GGA-PBE run on PbB2SiO6 in R-3, constrained to the PbB2GeO6 lattice (remark: doubtful) finished: hole eff. mass (directional harmonic avg.) = 2.002 m_e
DFT-LDA run on MgGe2O4 in Imma finished: hole eff. mass (directional harmonic avg.) = 0.720 m_e
GGA-PBE run on TiSiO4 in P21 (remark: doubtful) finished: hole eff. mass (directional harmonic avg.) = 1.783 m_e
GGA-PBEsol run on Al5P4As in I-4 finished: hole eff. mass (directional harmonic avg.) = 0.326 m_e
GGA-PBEsol run on PbNb2O6 in R3, biaxially strained by +0.5% in the (0001) plane finished: hole eff. mass (directional harmonic avg.) = 2.176 m_e, strain energy E_s = 0.283 meV atom⁻¹, average in-plane stress (tensile positive) = 1.109 GPa
GGA-PBE run on LiBiI4 in Imma (remark: doubtful) finished: hole eff. mass (directional harmonic avg.) = 1.560 m_e
PBE+U run on GeSiO4 in C2 (remark: doubtful) finished: hole eff. mass (directional harmonic avg.) = 3.485 m_e
GGA-PBE run on NaCl-type NaI, uniaxially strained by -4.5% along [111], zero transverse strain finished: hole eff. mass (directional harmonic avg.) = 0.709 m_e
GGA-PBEsol run on KLaSn2O6 in I-42m, biaxially strained by -2.25% in the (001) plane (remark: doubtful) finished: hole eff. mass (directional harmonic avg.) = 1.400 m_e
GGA-PBE run on HfGeO4 in I41/a (remark: doubtful) finished: hole eff. mass (directional harmonic avg.) = 1.446 m_e
rev-vdW-DF2 run on ZrSnPtSe6 in R3 finished: hole eff. mass (directional harmonic avg.) = 0.400 m_e
optB88-vdW run on Mg2Zn2S3Se in Amm2, +1% biaxial strain in the (100) plane finished: hole eff. mass (directional harmonic avg.) = 0.506 m_e, strain energy E_s = 1.487 meV atom⁻¹, average in-plane stress (tensile positive) = 1.054 GPa